DFT results

When the reaction B-C + H2 → B-H + H-C of one molecule with one B-C bond in a-SiBCN (8 at.% H, Si28B24N54C8H10 supercell) (at one 1.61 Å bond picked as typical, with the attacked B bonded to 2 N and 1 C, and the leaving C to 1 B and 3 Si at angles of 102°, 110° and 132° to the bond, in the product) is calculated with r2SCAN+rVV10 (remark: the glass is a bond-switching model), the QTAIM charge of the attacked B center is 2.12 e, the QTAIM charge of the leaving C atom is -2.14 e, the Bader charge of the molecule-derived attacking H is -0.64 e and the Bader charge on the transferred H atom is 0.02 e.
When the reaction B-O + H2O → B-OH + H-O of one molecule with one B-O bond in Si28B6P4O75 glass (a borophosphosilicate with Si, B and P in the atomic proportions 14:3:2) (at one 1.36 Å bond picked for a low transition state, with the attacked B bonded to 3 O, and the leaving O to 1 B and 1 Si at an angle of 160° to the bond, with the molecule beside it, before it reacts) is calculated with r2SCAN+rVV10 (remark: the glass is a bond-switching model), the QTAIM charge of the attacked B center is 2.46 e, the QTAIM charge of the leaving O atom is -1.64 e, the net Bader charge on the reacting molecule's O is -1.35 e and the Bader charge on the transferred H atom is 0.65 e.